* Tl$_{3}$U$_{2}$PuSe$_{6}$ in No. 12: r2SCAN+rVV10 unsigned on-site spin magnetic moment (U, w/ SOC) 2.42 μ_B, unsigned on-site spin magnetic moment (Pu, w/ SOC) 4.80 μ_B, total m$_{s}$ (with SOC) 10.62 μB per formula unit
* HgInUBr$_{6}$ in No. 163: r2SCAN+U unsigned on-site spin magnetic moment (U, w/ SOC) 1.22 μ_B
* SrMg$_{2}$ReN$_{4}$ in No. 31: r²SCAN unsigned on-site spin magnetic moment (Re, w/ SOC) 0.33 μ_B
* TlBi$_{2}$FeO$_{6}$ in No. 14: r2SCAN+U unsigned on-site spin magnetic moment (Fe, w/ SOC) 3.98 μ_B
* CaPuTi$_{2}$O$_{6}$ in No. 7: r2SCAN+U unsigned on-site spin magnetic moment (Pu, w/ SOC) 4.21 μ_B
* CrTi$_{2}$Te$_{6}$ in No. 164: r2SCAN+rVV10 unsigned on-site spin magnetic moment (Cr, w/ SOC) 2.98 μ_B, total m$_{s}$ (with SOC) 2.64 μB per formula unit
* Co2HfIn in Fm-3m: r²SCAN unsigned on-site spin magnetic moment (Co, w/ SOC) 1.37 μ_B
* LiCdPuO$_{5}$ in No. 15: r²SCAN unsigned on-site spin magnetic moment (Pu, w/ SOC) 0.95 μ_B
* PaCoPN in No. 129: r²SCAN unsigned on-site spin magnetic moment (Co, w/ SOC) 0.73 μ_B, total m$_{s}$ (with SOC) 0.62 μB per formula unit
* AgCuSnSe$_{4}$ in No. 74: r²SCAN unsigned on-site spin magnetic moment (Cu, w/ SOC) 0.17 μ_B
* UNpO4 in R-3m: r2SCAN+U unsigned on-site spin magnetic moment (U, w/ SOC) 1.59 μ_B, unsigned on-site spin magnetic moment (Np, w/ SOC) 2.59 μ_B, total m$_{s}$ (with SOC) 4.76 μB per formula unit
* Ac3NpN4 in Pmn21: r²SCAN unsigned on-site spin magnetic moment (Np, w/ SOC) 2.71 μ_B
* Fe$_{2}$PaF$_{11}$ in No. 72: r2SCAN+U unsigned on-site spin magnetic moment (Fe, w/ SOC) 4.08 μ_B
* NbRuRhAu in No. 47: r²SCAN unsigned on-site spin magnetic moment (Ru, w/ SOC) 0.16 μ_B, unsigned on-site spin magnetic moment (Rh, w/ SOC) 0.13 μ_B, total m$_{s}$ (with SOC) 0.26 μB per formula unit
* Rb$_{3}$Ag$_{2}$NpBr$_{9}$ in No. 164: r2SCAN+rVV10 unsigned on-site spin magnetic moment (Np, w/ SOC) 2.90 μ_B
* NH$_{4}$ReCl$_{6}$ in No. 15: r2SCAN+rVV10 unsigned on-site spin magnetic moment (Re, w/ SOC) 1.20 μ_B, total m$_{s}$ (with SOC) 1.94 μB per formula unit
* RbCuPuS3 in Cmcm: r2SCAN+rVV10 unsigned on-site spin magnetic moment (Pu, w/ SOC) 3.89 μ_B, total m$_{s}$ (with SOC) 3.86 μB per formula unit
* Fe3AuO in Cmcm: r²SCAN unsigned on-site spin magnetic moment (Fe, w/ SOC) 3.11 μ_B, unsigned on-site spin magnetic moment (O, w/ SOC) 0.23 μ_B, total m$_{s}$ (with SOC) 9.62 μB per formula unit
* Ra$_{2}$CaCu$_{2}$HgO$_{6}$ in No. 123: r²SCAN unsigned on-site spin magnetic moment (Cu, w/ SOC) 0.47 μ_B
* HfCo$_{4}$Ag in No. 216: r²SCAN unsigned on-site spin magnetic moment (Hf, w/ SOC) 0.39 μ_B, unsigned on-site spin magnetic moment (Co, w/ SOC) 1.74 μ_B, total m$_{s}$ (with SOC) 5.75 μB per formula unit
* Cs$_{2}$UNp$_{2}$S$_{6}$ in No. 12: r2SCAN+rVV10 unsigned on-site spin magnetic moment (U, w/ SOC) 1.94 μ_B, unsigned on-site spin magnetic moment (Np, w/ SOC) 3.41 μ_B, total m$_{s}$ (with SOC) 9.63 μB per formula unit
* WCo$_{2}$Rh in No. 63: r²SCAN unsigned on-site spin magnetic moment (Co, w/ SOC) 1.32 μ_B
* Y$_{5}$Fe$_{2}$Au in No. 140: r²SCAN unsigned on-site spin magnetic moment (Y, w/ SOC) 0.24 μ_B, unsigned on-site spin magnetic moment (Fe, w/ SOC) 2.41 μ_B, total m$_{s}$ (with SOC) 1.96 μB per formula unit
* Mg$_{2}$MnTaO$_{6}$ in No. 1: r2SCAN+U unsigned on-site spin magnetic moment (Mn, w/ SOC) 3.33 μ_B, total m$_{s}$ (with SOC) 4.00 μB per formula unit
* NiPt$_{2}$Cu in No. 139: r²SCAN unsigned on-site spin magnetic moment (Ni, w/ SOC) 1.08 μ_B, unsigned on-site spin magnetic moment (Pt, w/ SOC) 0.27 μ_B, total m$_{s}$ (with SOC) 1.57 μB per formula unit
* Pd$_{14}$PtBi in No. 38: r²SCAN unsigned on-site spin magnetic moment (Pt, w/ SOC) 0.11 μ_B, total m$_{s}$ (with SOC) 2.28 μB per formula unit
* Li$_{3}$PaZr$_{2}$S$_{6}$ in No. 12: r²SCAN unsigned on-site spin magnetic moment (Pa, w/ SOC) 0.51 μ_B, unsigned on-site spin magnetic moment (Zr, w/ SOC) 0.33 μ_B
* Co$_{5}$Ir$_{4}$ in No. 139: r²SCAN unsigned on-site spin magnetic moment (Co, w/ SOC) 2.04 μ_B, unsigned on-site spin magnetic moment (Ir, w/ SOC) 0.47 μ_B, total m$_{s}$ (with SOC) 11.63 μB per formula unit
* FePt$_{12}$In$_{3}$ in No. 123: r²SCAN unsigned on-site spin magnetic moment (Fe, w/ SOC) 3.60 μ_B, total m$_{s}$ (with SOC) 4.86 μB per formula unit
* LaNiRh$_{4}$Sn$_{2}$ in No. 166: r²SCAN unsigned on-site spin magnetic moment (Ni, w/ SOC) 0.88 μ_B
* Rb$_{2}$TaCl$_{6}$ in No. 139: r2SCAN+rVV10 unsigned on-site spin magnetic moment (Ta, w/ SOC) 0.51 μ_B
* LiPaBr5 in C2/c: r2SCAN+rVV10 unsigned on-site spin magnetic moment (Pa, w/ SOC) 0.89 μ_B